First-principles data

When an ordered monolayer of the phosphonic acid C11H23O3P (R-PO(OH)2 → RPO3H* + ½ H2, R = undec-10-enyl) on Ni(111) (clean surface) is calculated with BEEF-vdW on rev-vdW-DF2 geometries (remark: not checked against measurements; a small difference, which magnifies errors), the reaction energy per added molecule (on going from 3.21 to 3.85 per nm², negative if favourable) is -1.5 eV and the reaction energy per added molecule (on going from 3.85 to 4.81 per nm², negative if favourable) is -2.4 eV. When an ordered monolayer of the sulfonic acid C6H6O3S (R-SO3H → RSO3* + H*, R = phenyl, H* on a surface anion) on bare rutile SnO2(110) is calculated with BEEF-vdW on rev-vdW-DF2 geometries (remark: not checked against measurements; sensitive to the slab's thickness; a small difference, which magnifies errors), the reaction energy per added molecule (on going from 2.33 to 3.11 per nm², negative if favourable) is -1.5 eV.